{"formula": "Ga2BiP(110) slab", "sg": "I-42d, no. 122", "xc": "r2SCAN", "ionization potential [eV]": 4.75}
{"formula": "ordered Cd0.25Zn0.75Te(102) slab", "sg": "I-42m, no. 121", "xc": "r2SCAN", "ionization potential [eV]": 5.44}